Computed values

formula & symmetry & theory & result \\
\hline
O$_8$Os$_2$Rb$_3$Tl & P-3m1, trigonal & r2SCAN shifted to the HSE06 gap & static refractive index n(0) 1.97; high-frequency dielectric constant 3.87; refractive index at 589 nm 2.14; optical birefringence (λ → ∞) 0.047; Δn(589 nm) 0.037; lowest photon energy with direct absorption coefficient α$_{dir}$ ≥ 1 μm⁻¹ 2.36 eV \\
PdRhSc$_2$ & P4/mmm, tetragonal & r2SCAN & shortest Sc–Rh bond length 2.79 angstrom; shortest Sc–Pd bond length 2.84 angstrom \\